## gallium nitride, point defect O(N), C3v-symmetric defect, net charge +1
HSE06 at r²SCAN's lattice results
mean distance from O to 4 Ga neighbours (for the defect's O): 2.032 Å